Computed values

Crystal	Space group	Case	Functional	Remark	Result
Al11O15N	P1	O vacancy, site 1a at 0.5 1.0 0.25	r2SCAN with HSE06 band edges	further charges may be stable	unpaired electron count at charge +2 0.00; unpaired electron count at charge +1 1; unpaired electron count at charge 0 0.00
C1 F2 Sc2	P-3m1	antisite C on the F sublattice	r2SCAN+rVV10 with HSE06 band edges	further charges may be stable	unpaired electron count at charge +3 0.00; unpaired electron count at charge +2 1; unpaired electron count at charge +1 0.00; unpaired electron count at charge -3 0.00
Na3 O3 Sb1	I-43m	native O interstitial	r2SCAN with HSE06 band edges	-	unpaired electron count at charge +2 0.00; unpaired electron count at charge 0 0.00; unpaired electron count at charge -1 1; unpaired electron count at charge -2 0.00
Li8 Nb2 O9	P-1	O monovacancy, site 2i at 0.42 0.36 0.06	r2SCAN with HSE06 band edges	further charges may be stable	unpaired electron count at charge +2 0.00; unpaired electron count at charge +1 1; unpaired electron count at charge 0 0.00
C3 Co1 N3 Sr3	P6_3/m	Co monovacancy	r2SCAN with HSE06 band edges	further charges may be stable	unpaired electron count at charge +3 0.00; unpaired electron count at charge +2 1; unpaired electron count at charge +1 0.00
Mg2 S2 Se1 Zn1	Cmc2_1	S monovacancy	r2SCAN with HSE06 band edges	-	unpaired electron count at charge +2 0.00; unpaired electron count at charge 0 0.00; unpaired electron count at charge -1 1
double perovskite Ba2ZnMoO6	-	N substituting for O	r2SCAN with HSE06 band edges	-	unpaired electron count at charge +3 0.00; unpaired electron count at charge +2 1; unpaired electron count at charge +1 0.00; unpaired electron count at charge -1 0.00
Co1 P1 Se1	Pbca	Se monovacancy	r2SCAN with HSE06 band edges	-	unpaired electron count at charge +2 0.00; unpaired electron count at charge +1 1
Ba2 Ge2 Te5	Pna2_1	Ba monovacancy, site 4a at 0.18 0.06 0.48	r2SCAN+rVV10 with HSE06 band edges	further charges may be stable	unpaired electron count at charge -1 1; unpaired electron count at charge -2 0.00
Cd1 Hg1 Mg2 S4	I-42m	Li substituting for Hg	r2SCAN with HSE06 band edges	-	unpaired electron count at charge +1 0.00; unpaired electron count at charge 0 1; unpaired electron count at charge -1 0.00
C14H14Cl2N4Zn	P2_1	Cl monovacancy, site 2a at 0.08 0.18 0.37	r2SCAN+rVV10 with HSE06 band edges	-	unpaired electron count at charge +1 0.00; unpaired electron count at charge 0 1; unpaired electron count at charge -1 0.00
O16 Sn7 Ti1	Immm	O monovacancy, site 8l at 0 0.19 0.12	r2SCAN with HSE06 band edges	-	unpaired electron count at charge +2 0.00; unpaired electron count at charge +1 1; unpaired electron count at charge 0 0.00
Al1 Cu1 Mg2 Se4	I-42m	N substituting for Se	r2SCAN with HSE06 band edges	further charges may be stable	unpaired electron count at charge 0 1; unpaired electron count at charge -1 0.00
C1 N4 Si2	Aea2	S substituting for N, site 8b at 0.03 0.09 0.06	r2SCAN with HSE06 band edges	-	unpaired electron count at charge +1 0.00; unpaired electron count at charge 0 1; unpaired electron count at charge -1 0.00
Ba4TiN4	P-1	Al on Ti's site	r2SCAN with HSE06 band edges	-	unpaired electron count at charge +2 1; unpaired electron count at charge +1 0.00; unpaired electron count at charge -1 0.00
Ag1 Ga1 Mg2 Te4	I-42m	Ga monovacancy	r2SCAN+rVV10 with HSE06 band edges	-	unpaired electron count at charge +2 1; unpaired electron count at charge +1 0.00; unpaired electron count at charge 0 1; unpaired electron count at charge -1 2; unpaired electron count at charge -2 1; unpaired electron count at charge -3 0.00